- orthorhombic CrPt2 (#71): r2SCAN (remark: not the ground state; doubtful) E_f -0.10 eV atom⁻¹
- ScPd2Zn3 (P4mm): r2SCAN E_f -0.53 eV atom⁻¹